Simulation summary

orthorhombic BaCaTiNbO6 (Pmmm, #47) by PBEsol => mean interatomic distance between calcium and its 12 nearest neighbouring atoms 2.788 Å